Calculated properties

Crystal	Space group	Case	Theory	Remark	Result
tetragonal LiFeAs (lithium iron arsenide)	P4/nmm, #129	uniaxial strain ∥ [001]: +1.5%	PET-OMat-S (machine-learned potential)	-	energy relative to the unstrained cell 0.715 meV/atom; uniaxial stress, positive in tension 0.965 GPa
wurtzite cadmium sulphide	P6_3mc, #186	biaxially strained by -0.75% in the (0001) plane	Stillinger-Weber (force field)	-	energy relative to the unstrained cell 1.220 meV/atom; mean in-plane stress, positive in tension -1.059 GPa
orthorhombic Ni3Pd2PtCo2	Pmm2, #25	[001]–[100] shear strain: +4.5%	EAM (force field)	-	energy relative to the unstrained cell 7.034 meV/atom; shear stress 4.039 GPa
hexagonal SnZnTi4N2	P-6m2, #187	biaxially strained by -1% in the (0001) plane	PET-OMAD-S (machine-learned potential)	-	energy relative to the unstrained cell 2.492 meV/atom; mean in-plane stress, positive in tension -3.131 GPa
Sn7Si	P3m1	+0.75% biaxial strain in the (10-10) plane	GFN1-xTB (tight binding)	-	energy relative to the unstrained cell 0.927 meV/atom; mean in-plane stress, positive in tension 0.642 GPa
HfSn3O8	Pm	-0.8% uniaxial strain along [100]	DFT-PBE	-	energy relative to the unstrained cell 0.054 meV/atom; uniaxial stress, positive in tension -0.055 GPa
SrTiO3	Amm2	-1.5% uniaxial strain along [001]	rigid-ion Morse (force field)	doubtful	energy relative to the unstrained cell 2.248 meV/atom; uniaxial stress, positive in tension -4.001 GPa
orthorhombic CoRhFe2	Cmcm, #63	biaxially strained by +1.5% in the (001) plane	PET-OMat-S (machine-learned potential)	-	energy relative to the unstrained cell 5.343 meV/atom; mean in-plane stress, positive in tension 4.406 GPa
monoclinic ordered Sn0.5Ge0.4Si0.1	Cm, #8	+3% strain along the [010] axis, no transverse cell relaxation	PET-OMat-S (machine-learned potential)	-	energy relative to the unstrained cell 6.793 meV/atom; uniaxial stress, positive in tension 2.414 GPa
21R-silicon carbide	-	biaxially strained by -0.8% in the (10-10) plane	PET-OMat-S (machine-learned potential)	-	energy relative to the unstrained cell 2.287 meV/atom; mean in-plane stress, positive in tension -4.406 GPa
anatase titania	I4_1/amd, #141	biaxially strained by +1.5% in the (001) plane	CHGNet 0.3.0+D3(BJ) (machine-learned potential)	-	energy relative to the unstrained cell 4.077 meV/atom; mean in-plane stress, positive in tension 3.704 GPa
orthorhombic Ni3PtCo3Fe	Pmm2, #25	uniaxial strain ∥ [010]: -2.4%	EAM (force field)	-	energy relative to the unstrained cell 5.322 meV/atom; uniaxial stress, positive in tension -6.253 GPa
monoclinic ordered Sn0.25Si0.25Ge0.5	Pm, #6	[001]–[010] shear strain: +1.5%	SevenNet-l3i5 (machine-learned potential)	-	energy relative to the unstrained cell 0.430 meV/atom; shear stress 0.362 GPa
cubic PdCo3Fe4	Im-3m, #229	uniaxial strain ∥ [111]: +3%	SevenNet-l3i5 (machine-learned potential)	-	energy relative to the unstrained cell 6.682 meV/atom; uniaxial stress, positive in tension 5.792 GPa
tetragonal B3Al2Sb5	I-4m2, #119	biaxially strained by +1% in the (001) plane	CHGNet 0.3.0 (machine-learned potential)	doubtful: it relaxed to a cell whose proportions differ from the given one's by over 8%	energy relative to the unstrained cell 0.574 meV/atom; mean in-plane stress, positive in tension 0.365 GPa
zinc blende silver(I) chloride	-	uniaxial strain ∥ [110]: +2%	DFT-PBE	-	energy relative to the unstrained cell 0.359 meV/atom; uniaxial stress, positive in tension 0.226 GPa
pyrite-type magnesium ditelluride	-	biaxially strained by +1.5% in the (111) plane, cell otherwise fixed	DFT (LDA)	-	energy relative to the unstrained cell 4.136 meV/atom; mean in-plane stress, positive in tension 1.516 GPa
monoclinic ordered Sn0.25Ge0.5Si0.25O2	C2/m, #12	biaxially strained by +1% in the (001) plane, cell otherwise fixed	rigid-ion Morse (force field)	-	energy relative to the unstrained cell 3.830 meV/atom; mean in-plane stress, positive in tension 6.169 GPa
C54-titanium disilicide	-	uniaxial strain ∥ [010]: +1.5%	SevenNet-0 (machine-learned potential)	-	energy relative to the unstrained cell 1.308 meV/atom; uniaxial stress, positive in tension 1.998 GPa
tetragonal NbTiSr2O6	P4/mmm, #123	uniaxial strain ∥ [001]: +1.2%	PET-MAD-S 1.6 (machine-learned potential)	-	energy relative to the unstrained cell 1.526 meV/atom; uniaxial stress, positive in tension 3.232 GPa
PtPd	I41/amd	+1.2% shear strain between [001] and [110]	EAM (force field)	-	energy relative to the unstrained cell 0.587 meV/atom; shear stress 1.064 GPa
tetragonal WTaC2	P4/mmm, #123	biaxially strained by +3.6% in the (100) plane, cell otherwise fixed	DFT (r2SCAN)	doubtful	energy relative to the unstrained cell 65.83 meV/atom
tetragonal ordered Hf0.5Ti0.5S2	I-4m2, #119	biaxially strained by +1% in the (100) plane	DFT-PBE	-	energy relative to the unstrained cell 1.442 meV/atom; mean in-plane stress, positive in tension 1.000 GPa
orthorhombic ordered W0.5Mo0.5Ge0.5Si1.5	Amm2, #38	uniaxial strain ∥ [001]: -1.5%	DFT-PBE	-	energy relative to the unstrained cell 4.411 meV/atom; uniaxial stress, positive in tension -6.905 GPa
rock salt nickel(II) oxide	-	biaxially strained by +2.4% in the (001) plane	MACE-MPA-0 (machine-learned potential)	not the ground state	energy relative to the unstrained cell 12.78 meV/atom; mean in-plane stress, positive in tension 8.625 GPa
Sn3SiO8	R-3	+1% biaxial strain in the (0001) plane, other dimensions held	rigid-ion Morse (force field)	-	energy relative to the unstrained cell 3.954 meV/atom; mean in-plane stress, positive in tension 6.000 GPa
trigonal MgGeN2 (magnesium germanium nitride)	P3m1, #156	biaxially strained by -0.5% in the (0001) plane	PBE+D3(BJ)	-	energy relative to the unstrained cell 0.681 meV/atom; mean in-plane stress, positive in tension -1.612 GPa
W3Mo2Si10	Fmmm	+1.5% uniaxial strain along [100]	PET-MAD-S 1.6 (machine-learned potential)	-	energy relative to the unstrained cell 3.901 meV/atom; uniaxial stress, positive in tension 6.278 GPa
tetragonal ordered ZnS0.5Se0.5	P-4m2, #115	biaxially strained by -2.4% in the (001) plane, cell otherwise fixed	DFT-PBEsol	-	energy relative to the unstrained cell 12.93 meV/atom; mean in-plane stress, positive in tension -4.162 GPa
orthorhombic ordered PtGe0.5Si0.5	Pmc2_1, #26	[100]–[001] shear strain: +1.5%	PET-OMAD-S (machine-learned potential)	-	energy relative to the unstrained cell 0.514 meV/atom; shear stress 0.721 GPa
MoW2S4Se2	-	2D sheet, biaxially strained in plane by +3%	PET-OMat-S (machine-learned potential)	-	energy relative to the unstrained cell 24.57 meV/atom; mean in-plane stress, positive in tension 4.152 N/m
Mg2SiGeO6	Cm	+1.12% shear strain between [010] and [100]	PET-MAD-S 1.6 (machine-learned potential)	-	energy relative to the unstrained cell 0.052 meV/atom; shear stress 0.150 GPa